Calculated properties

compound  symmetry  case  theory  remark  result
atomic F adsorbed on H-covered Ru(0001) (1 ML H in fcc sites)  -  adsorbate surface density 0.99 × 10¹⁸ m⁻²  r2SCAN+rVV10  at best metastable, as a reacted form is lower in r2SCAN+rVV10  net charge of the adsorbed species by Bader partitioning -0.64 e; Δφ upon adsorption 0.49 eV; absolute net spin population of the adsorbate from Hirshfeld analysis 0.00 Bohr magnetons
gas-phase dissociation SnCl3(NHtBu)⁺ → SnCl2(NHtBu)⁺ + Cl  -  -  ωB97M-V//ωB97X-D3(BJ)  not checked against measurements; the ion is at best metastable  reaction energy for dissociation at 0 K 2.65 eV
wurtzite Al0.75Sc0.25N with Ti on 18.8% of the cation sites and compensating vacancies on 6.25% of the cation sites  -  stress-free, one quasi-random Al24Sc12Ti9N48 cell  r²SCAN  the same calculation in HSE06 missed its lab check  theoretical energy band gap (counting any defect levels) 2.07 eV
Hf adatom on free-standing graphene with a divacancy having 4 edge C atoms substituted by N  -  at the top of the penetration barrier  r2SCAN+rVV10  -  atom-to-midplane distance of the sheet 0.19 angstrom; Bader charge of Hf 2.00 e; nearest-neighbour Hf–N distance 2.00 angstrom; nearest-neighbour Hf–C distance 2.49 angstrom; structural deformation energy of the sheet 1.46 eV
amorphous Si3N4 with 4.3 NH2 and 4.3 NH per 100 Å² of surface  -  reaction N-H* + SiH4 → N-SiH3* + H2, simulation cell cross-section 1.16 nm²  ωB97M-V//r2SCAN+rVV10  not checked against measurements; its edge-sharing tetrahedra may be unusually reactive; one patch of a glass that a learned potential made; the slab has a lower form  ΔE, separated reactants → adsorbed products -0.71 eV; ΔE_r for non-interacting reactants going to non-interacting products -0.61 eV; desorption energy of the gaseous by-product 0.10 eV
NiSi  Pnma  free-standing 3.07 nm thick (100) film, 48 atomic planes, both surfaces ending in Si 0.87 Å above the adjacent Ni plane as cut  RPBE on rescaled r2SCAN geometries  this method missed its lab check on elements' work functions  work function Φ 4.73 eV
gaseous GaOF  -  name: fluorooxogallium  B2GP-PLYP-D3(BJ)//ωB97X-D3(BJ)  not checked against measurements  vertical ionization energy 10.92 eV; ionization energy (adiabatic) 10.69 eV; EA (vertical) 0.88 eV; adiabatic EA 1.61 eV; anion VDE 2.64 eV
amorphous In-Ga-Zn-O (In:Ga:Zn = 2:1:1)  -  O atom (neighbours Ga at 1.89 Å (which has 4 O), In at 2.07 Å (4 O), In at 2.30 Å (6 O); 2.07 Å from the defect) at an O vacancy (charge +2; the missing O was bonded to 4 In; nearest metals In at 2.1 Å, In at 2.2 Å, In at 2.6 Å, In at 2.9 Å and In at 3.5 Å)  r²SCAN  such values missed their lab check; a learned potential made the glass  ¹⁷O QCC (C_Q) 6.45 MHz; electric-field-gradient (EFG) asymmetry η 0.44
cation-anion co-doped bulk Al0.75Sc0.25N in the graphite-like hexagonal phase (sheets held planar, Hf replacing 8.33% of cations and C replacing 8.33% of anions)  -  fully relaxed, single Al32Sc12Hf4C4N44 SQS  GGA-PBEsol  not checked against measurements  relative energy (wurtzite phase = 0) 63.0 meV per formula unit
porous organosilicate glass (SiCOH) with two methyl groups to three Si (modelled as Si27C18O45H54)  -  one CH4 molecule, at one cell's bottleneck, centred 2.66 Å from the nearest atom of the undisturbed glass, closest contact H to H 2.25 Å  r2SCAN+rVV10  the glass is a bond-switching model; one of the path's saddles is unconfirmed, so the barrier may be too low  hopping distance for the barrier crossing 2.5 angstrom; maximum displacement of any glass atom between the initial and final states of the hop 0.1 angstrom; E_m of that single hop from its higher-energy site (coarser settings) 0.03 eV; ΔE‡ for that one hop from the deeper to the shallower site (coarser settings) 0.05 eV
the aqueous cleavage of the Si-C bond of SiF3-CH(SiH3)2 (a cluster model of SiC or SiCO) by F⁻  -  3 further explicit waters, etchant at 1 mol/L, associative path  ωB97M-V/C-PCM//B3LYP-D4  this method missed its lab check; the change with temperature is unreliable  log10 of the Eyring rate constant per bond (s⁻¹) at 80 °C and 1 M etchant -4.5
iron–copper neutral-atom pair in isolation  -  zero of energy at infinitely separated atoms, lowest electronic state obtained  scalar-relativistic MP2  not checked against measurements  interatomic potential at 0.6 Å 616.7 eV; interatomic potential at 0.7 Å 347.4 eV; interatomic potential at 0.8 Å 206.6 eV; interatomic potential at 0.9 Å 125.2 eV; interatomic potential at 1.1 Å 45.67 eV; interatomic potential at 1.2 Å 29.19 eV
wurtzite Ga0.75Sc0.25N with In on 4.17% of the cation sites  -  stress-free, one quasi-random Ga34Sc12In2N48 cell, lowest unconstrained path found for polarization reversal in 48 formula units  r2SCAN+rVV10  not checked against measurements  activation barrier for ferroelectric switching 91.9 meV per formula unit
amorphous In-Ga-Zn-O (In:Ga:Zn = 5:1:3)  -  Zn atom (bonded to 5 O; 3.33 Å from the defect) at interstitial H (charge -1; as H on metal; nearest metals In at 1.9 Å, In at 1.9 Å, In at 2.5 Å, In at 2.8 Å and Zn at 3.3 Å)  HSE06 on r2SCAN geometries  such values missed their lab check; a learned potential made the glass; usually not the lowest form at this charge  ⁶⁷Zn NMR quadrupolar coupling parameter C_Q -23.8 MHz
gaseous InI2  -  name: indium diiodide  B2GP-PLYP-D3(BJ)//ωB97X-D3(BJ)  not checked against measurements  vertical ionization energy 8.00 eV; ionization energy (adiabatic) 7.34 eV; adiabatic EA 3.26 eV
C2H2 adsorbed on Si-terminated C54-TiSi2(111)  -  -  detailed balance with unit sticking on optB88-vdW//rev-vdW-DF2  the same calculation in rev-vdW-DF2 missed its lab check on binding energies  log10 k_des (s⁻¹) at 200 °C -8.0; log10 k_des (s⁻¹) at 300 °C -3.6; log10 k_des (s⁻¹) at 400 °C -0.5
cubic In2O3  -  vacancy on In's site, In position of site symmetry S6, defect charge -3, defect density 1E20/cm³, electron-phonon scattering not included  r2SCAN + T-matrix and Boltzmann transport  this method missed its lab check on dopants that give free carriers; the defect's scattering is probably a little low; a lower structure may have been missed; this charge state may not be the stable one  lattice thermal conductivity (T = 300 K, boundary mean free path Λ_b = 20 nm) 3.12 W/(m K); lattice thermal conductivity (T = 300 K, boundary mean free path Λ_b = 100 nm) 4.65 W/(m K); lattice thermal conductivity (T = 300 K, boundary mean free path Λ_b = 1000 nm) 7.23 W/(m K)
gaseous SiCl2(OiPr)  -  name: dichloro(isopropoxo)silicon  PBE0-D3(BJ)//ωB97X-D3(BJ)  not checked against measurements  vertical ionization energy 8.44 eV; ionization energy (adiabatic) 7.13 eV; EA (vertical) 1.23 eV; adiabatic EA 2.43 eV; anion VDE 3.39 eV
gas-phase reaction As(OtBu)3 + NH3 → As(NH2)(OtBu)2 + tBuOH  -  -  ωB97M-V//PBE0-D3(BJ)  not checked against measurements; the barrier from the reactants' complex may be much higher  H_TS − ΣH(separated reactants) at 298 K, one step 152.8 kJ/mol; single-step Gibbs energy of the transition state relative to separated reactants at 298 K and 1 bar 202 kJ/mol; single-step Gibbs energy of the transition state relative to separated reactants at 500 K and 1 bar 234 kJ/mol; single-step Gibbs energy of the transition state relative to separated reactants at 700 K and 1 bar 266 kJ/mol
Si3Ge (P-4m2) with Bi on 12.5% of the Ge sites (1.5×10²¹ cm⁻³)  -  ordered alloy, periodic array of neutral dopants, at the undoped r2SCAN lattice, no spin-orbit coupling  HSE06 on r2SCAN geometries  not checked against measurements  energy of the conduction valley at 0.33 of the way from Γ to Z relative to the band edge (undoped host) 0.180 eV; change on doping in the energy of the conduction valley at 0.33 of the way from Γ to Z relative to the band edge 0.242 eV
dissociation of adsorbed AlHI into adsorbed AlI and H on Cu(111)  -  -  r2SCAN+rVV10//rev-vdW-DF2  this method puts whole depositions too far uphill; an adsorbate has partly split  reaction energy for separately adsorbed reactants and products -0.01 eV
NH3* dissociation to NH2* + H* on C/Mo(321) with 9.0 C atoms/nm²  -  cell cross-section 1.11 nm^2  harmonic transition-state theory on r2SCAN+rVV10//rev-vdW-DF2  the same calculation in rev-vdW-DF2 missed its lab check on clean surfaces' barriers; the surface itself rearranges; the search may have missed a lower arrangement of the layer; may include a further rebuilding of the surface; any barrier to entering the layer is left out  log10 of the unblocked reaction probability per gas-surface encounter at 300 °C (no blocking by the layer) 0.0
AlCu  C2/m  no deviation from stoichiometry, 125° between the a and c axes  RPBE + transition-state theory with r2SCAN vibrations  the same calculation in r2SCAN missed its lab check on diffusion in compounds; leaves out a mechanism that could be faster; a lower path may exist  activation energy for net-transport (non-tracer) diffusion of whole formula units along the a axis at 300 °C 1.62 eV; log10 of the mass-transport (not tracer) diffusion coefficient of whole formula units in cm²/s at 100 °C along the a axis -22.5; log10 of the mass-transport (not tracer) diffusion coefficient of whole formula units in cm²/s at 300 °C along the a axis -14.8; log10 of the mass-transport (not tracer) diffusion coefficient of whole formula units in cm²/s at 400 °C along the a axis -12.7
surface-mediated loss of the N(CH3)2 ligand, Ti(N(CH3)2)* → Ti* + N(CH3)2*, on N/Ti-terminated TiN(100)  -  -  r2SCAN+rVV10//rev-vdW-DF2  the same calculation in rev-vdW-DF2 missed its lab check; an earlier saddle may be higher; the top lies below the separated reactants or products  E_a from the adsorbed reactant 1.44 eV
diamond cubic Si  -  carbon at an interstitial site neighboring substitutional arsenic, net magnetization 1 μB (q = 0), 0 μB (q = -1)  HISS + one-dimensional multiphonon theory with HSE06 coupling  it has rearranged away from the named sites; other routes probably dominate; such values missed their lab check badly, and real capture can be far faster  electron trapping cross-section at 300 K, direct multiphonon mechanism, trap charge 0 before capture 8.2e-16 cm²
amorphous Si-O-C network in which 9% of the atoms are C and none are H (model stoichiometry Si42C10O64)  -  one HF molecule, lowest-energy site in one cell, centered 2.51 Å from the nearest atom of the pristine glass, shortest contact H–O 1.59 Å  r2SCAN+rVV10  not checked against measurements; the glass is a bond-switching model; for the intact gas, which may also react with the glass  gas insertion energy E_ins (w.r.t. the free gas, negative for binding) -0.61 eV; ZPE correction to E_sol 0.08 eV
Pd adatom on free-standing graphene with a divacancy having 4 edge C atoms substituted by N  -  -  rev-vdW-DF2 on r2SCAN+rVV10 geometries  the same calculation in r2SCAN+rVV10 missed its lab check  binding energy at the most stable site, relative to the free atom (positive = bound) 5.92 eV; most favourable site energy, adatom on the perfect sheet taken as zero -4.62 eV
BuSH adsorbed on hydroxylated monoclinic HfO2(-111), with 2.3 terminal OH and 2.3 bridging OH per nm²  -  molecularly adsorbed at 0.76 per nm²  r2SCAN+rVV10  -  surface deformation energy 0.18 eV; distortion energy of the adsorbate, E_dist,ads 0.09 eV; interaction energy of the deformed adsorbate and surface -1.53 eV; adsorption energy contribution from nonlocal vdW correlation -0.49 eV
CsCl-type LuPd  Pm-3m  -  RPBE  not checked against measurements  total EPC strength λ 0.265; transport EPC constant λ_tr 0.313; Allen-Dynes logarithmic average phonon frequency 8.94 meV
single Mo atom on freestanding 1H-WS2 monolayer with one S vacancy in the top S layer  -  at the top of the penetration barrier  r2SCAN+rVV10  -  structural deformation energy of the sheet 7.30 eV
the aqueous cleavage of the Si-O bond of SiH(OH)2-OSiH3 (a cluster model of hydrogen silsesquioxane) by H3PO4  -  3 further explicit waters, etchant at 1 mol/L, associative path  LC-ωPBE-D3(BJ)/SMD//B3LYP-D4  this method missed its lab check  largest free energy barrier at 25 °C measured from the reactants or any preceding minimum 70.2 kJ/mol; log10 of the Eyring rate constant per bond (s⁻¹) at 25 °C and 1 M etchant 0.5
fcc Rh  -  diffusion of rhodium-site zirconium via rhodium vacancies, path: the lowest for long-range travel  RPBE  -  activation energy for migration 1.76 eV